r²SCAN predicts that a Cr-on-Sn substitution (CrSn) in rutile SnO2 (total magnetic moment 2 μB for q = 0 and 3 μB for q = -1) (remark: such values missed their lab check) has an E(q = 0, Req of q = -1) − E(q = 0, Req of q = 0) of 0.72 eV, a Huang–Rhys factor S for relaxation in charge state 0 from the geometry of charge state -1 of 11, a ħΩ (charge 0, 0/-1 configuration coordinate) of 62 meV, an E(q = -1, Req of q = 0) − E(q = -1, Req of q = -1) of 0.75 eV, a Huang–Rhys factor S for relaxation in charge state -1 from the geometry of charge state 0 of 11 and a ħΩ (charge -1, 0/-1 configuration coordinate) of 63 meV. r2SCAN+rVV10 gives a shorted capacitor of polar (Pca21) Hf0.5Zr0.5O2 (001) between Si-ended CoSi2(001) electrodes (8 cation planes thick, ordered alloy, fluorite-type CoSi2 strained to fit the film, abrupt single-domain model, polarization counted from cubic fluorite, with 1/2 H added for each outermost cation at its top interface, polarized away from the top interface, at the interface that the polarization points away from) (remark: not checked against measurements; the electrode is strained by up to 5.1%) a z(outermost O) − z(outermost cations) in the film (z pointing outward) of 1.27 Å. r2SCAN ΔSCF on r2SCAN+rVV10 geometries gives a Ta atom (in C6H19N3OTa; bonded to 3 N and O, and to 2 O of the surface) of the adsorbed product of the step O-Ta(NMe2)4* + H2O → O-Ta(NMe2)3(OH)* + HNMe2 (earlier: Ta(NMe2)5 binds at O-H and loses NMe2 as HNMe2) on hydroxylated (0001) surface of hexagonal La2O3 with 10.0 OH groups per nm² (0.83 nm⁻² coverage) (remark: not checked against measurements; one of several forms of this termination; the surface is metastable, as it has a lower form; the product may have lower forms; less sure for a transition metal in a compound) an initial-state part of the Ta 4f7/2 shift (relative to Ta bonded to 5 N in gaseous Ta(NMe2)5) of -0.18 eV. rev-vdW-DF2 predicts that the reaction H2O* → OH* + H* on Ru(0001) precovered with 1.3 cod per nm² (1.59 nm² cell, cod: 1,5-cyclooctadiene) (remark: this method missed its lab check on clean surfaces' barriers) has a forward barrier Ea,fwd, referenced to the adsorbed reactant of 0.64 eV and an activation barrier for the back reaction starting from separately adsorbed products of 1.14 eV.